Simulation summary

LAK on r²SCAN geometries gives a Ga atom (neighbours O at 1.85, 1.93, 1.93, 1.96 and 2.09 Å; nearest metal Zn at 3.04 Å; 2.68 Å from the defect) at interstitial H (charge +1; as a hydroxyl; nearest metals In at 2.5 Å, Ga at 2.6 Å, Ga at 2.7 Å, Zn at 2.7 Å and In at 3.0 Å) in amorphous InGaZnO4 (remark: such values missed their lab check; a learned potential made the glass) a ⁷¹Ga quadrupolar coupling constant C_Q of 17.5 MHz and a quadrupolar asymmetry of 0.36.
DFT-r2SCAN predicts that a Ga atom (bonded to 4 O; 3.35 Å from the defect) at an O vacancy (charge 0; the missing O was bonded to 2 Ga and 1 Zn; nearest metals Ga at 1.6 Å, Ga at 1.8 Å, Zn at 2.5 Å, Ga at 3.0 Å and Ga at 3.3 Å) in amorphous gallium zinc oxide with an atomic Ga:Zn ratio of 5:1 (remark: such values missed their lab check; a learned potential made the glass) has a ⁷¹Ga quadrupolar coupling constant C_Q of 25.2 MHz and a quadrupolar asymmetry of 0.65.
DFT-r2SCAN gives a Ga atom (bonded to 4 O; 2.80 Å from the defect) at interstitial H (charge -1; as a hydroxyl; nearest metals Zn at 2.3 Å, Zn at 2.3 Å, Ga at 2.5 Å, Ga at 2.8 Å and In at 3.0 Å) in amorphous multicomponent oxide with In, Ga and Zn cations in a mole ratio of 1:1:2 (remark: such values missed their lab check; a learned potential made the glass; metals trap two of the electrons, and in HSE06 such forms are almost never as stable as charge +1) a ⁷¹Ga quadrupolar coupling constant C_Q of 14.2 MHz and a quadrupolar asymmetry of 0.34.
LAK on r²SCAN geometries predicts that a Ga atom (bonded to 5 O at 1.88 to 2.02 Å) in amorphous multicomponent oxide with In, Ga and Zn cations in a mole ratio of 2:2:1 (pristine, quenched model 7) (remark: such values missed their lab check; a learned potential made the glass) has a ⁷¹Ga quadrupolar coupling constant C_Q of 7.7 MHz.
LAK on r²SCAN geometries gives a Ga atom (bonded to 4 O; 2.38 Å from the defect) at interstitial H (charge +1; as a hydroxyl; nearest metals Ga at 2.4 Å, In at 2.6 Å, In at 2.7 Å, In at 2.8 Å and In at 3.1 Å) in amorphous multicomponent oxide with In, Ga and Zn cations in a mole ratio of 2:1:3 (remark: such values missed their lab check; a learned potential made the glass) a ⁷¹Ga quadrupolar coupling constant C_Q of 12.3 MHz.
DFT-r2SCAN predicts that a Ga atom (bonded to 4 O; 3.81 Å from the defect) at an O vacancy holding two H (charge +2; as one H on metal and a hydroxyl; the missing O was bonded to 3 Ga; nearest metals Ga at 1.8 Å, Ga at 2.4 Å, Ga at 2.8 Å, Ga at 2.9 Å and Ga at 3.1 Å) in amorphous multicomponent oxide with In, Ga and Zn cations in a mole ratio of 1:4:1 (remark: such values missed their lab check; a learned potential made the glass) has a ⁷¹Ga quadrupolar coupling constant C_Q of 23.1 MHz and a quadrupolar asymmetry of 0.69.
DFT-r2SCAN predicts that a Ga atom (bonded to 4 O; 3.80 Å from the defect) at interstitial H (charge -1; as H on metal; nearest metals Ga at 1.7 Å, Ga at 1.8 Å, Ga at 2.6 Å, Ga at 3.2 Å and Ga at 3.4 Å) in amorphous Ga2O3 (a-Ga2O3) (remark: such values missed their lab check; a learned potential made the glass; usually not the lowest form at this charge) has a ⁷¹Ga quadrupolar coupling constant C_Q of -20.0 MHz and a quadrupolar asymmetry of 0.28.
LAK on r²SCAN geometries gives a Ga atom (bonded to 4 O at 1.83 to 1.88 Å) in amorphous In-Ga-Zn oxide (In:Ga:Zn = 2:1:1) (defect-free, quenched sample 3) (remark: such values missed their lab check; a learned potential made the glass) a ⁷¹Ga quadrupolar coupling constant C_Q of -13.7 MHz.
HSE06 on r²SCAN geometries gives a Ga atom (bonded to 4 O; 3.71 Å from the defect) at interstitial H (charge +1; as a hydroxyl; nearest metals Ga at 2.4 Å, Zn at 2.5 Å, Zn at 2.8 Å, Zn at 2.9 Å and Zn at 2.9 Å) in amorphous In-Ga-Zn oxide (In:Ga:Zn = 1:3:2) (remark: such values missed their lab check; a learned potential made the glass) a ⁷¹Ga quadrupolar coupling constant C_Q of -11.7 MHz.
LAK on r²SCAN geometries predicts that a Ga atom (bonded to 4 O; to 5 O without the defect; 2.62 Å from the defect) at an O vacancy holding one H (charge -1; as H on metal; the missing O was bonded to 3 Ga; nearest metals In at 1.6 Å, Zn at 1.7 Å, In at 2.6 Å, Ga at 2.7 Å and Zn at 3.9 Å) in amorphous multicomponent oxide with In, Ga and Zn cations in a mole ratio of 1:2:1 (remark: such values missed their lab check; a learned potential made the glass; metals trap two of the electrons, and in HSE06 such forms are almost never as stable as charge +1) has a ⁷¹Ga quadrupolar coupling constant C_Q of -13.7 MHz.
DFT-r2SCAN gives a Ga atom (bonded to 4 O at 1.80 to 1.95 Å) in amorphous multicomponent oxide with In, Ga and Zn cations in a mole ratio of 3:1:2 (pristine, quenched model 7) (remark: such values missed their lab check; a learned potential made the glass) a ⁷¹Ga quadrupolar coupling constant C_Q of 22.5 MHz and a quadrupolar asymmetry of 0.56.
LAK on r²SCAN geometries predicts that a Ga atom (bonded to 4 O; 2.62 Å from the defect) at interstitial H (charge +1; as a hydroxyl; nearest metals Zn at 2.5 Å, In at 2.6 Å, Ga at 2.6 Å, In at 3.3 Å and Ga at 3.4 Å) in amorphous In-Ga-Zn oxide (In:Ga:Zn = 4:2:3) (remark: such values missed their lab check; a learned potential made the glass; includes a lasting rearrangement of the glass) has a ⁷¹Ga quadrupolar coupling constant C_Q of 19.0 MHz.